Computed values

Crystal & Symmetry & Case & Functional & ρ(300 K) [uOhm cm] & experiment \\
\hline
VNbB2 & Pmc21 & - & DFT (r2SCAN) & 14.9 & - \\
W2GeSi3 & P4/nmm & - & DFT (PBEsol) & 14.5 & - \\
TiNb3TaN5 & P3m1 & - & DFT (r2SCAN) & 55.7 & - \\
Mo2NbHfN4 & P2/m & - & DFT (PBEsol) & 28.7 & - \\
V2TaGe6 & C222 & - & DFT (PBEsol) & 65.7 & - \\
Co2IrNb & P4/mmm & under biaxial strain of -0.8% in the (110) plane & DFT (r2SCAN) & 10.5 & - \\
VTiWSi6 & P2 & on the lattice of ZrTiWSi6 & DFT (PBEsol) & 52.8 & - \\
Ni2P & P-62m & - & DFT (r2SCAN) & 41.8 & resistivity = 32 μΩ cm (293 K) \\
LuAgSn & P63mc & on the lattice of ScAgSn & DFT (r2SCAN) & 21.3 & - \\
CaAlLaGa & F-43m & - & DFT (PBEsol) & 50.5 & - \\
TiAl6 & C2/m & - & DFT (PBEsol) & 26.6 & - \\
VTi3C2Si2 & P3m1 & - & DFT (r2SCAN) & 33.7 & - \\
Mo5Ti3 & Im-3m & - & DFT (PBEsol) & 17.5 & - \\
Ag2Ta & Cmcm & - & DFT (r2SCAN) & 38.1 & - \\
Ni2AgMo & Pmm2 & at the lattice parameters of MoRuNi2 & DFT (r2SCAN) & 68.2 & - \\
VRh2Ir & Ama2 & - & DFT (PBEsol) & 11.6 & - \\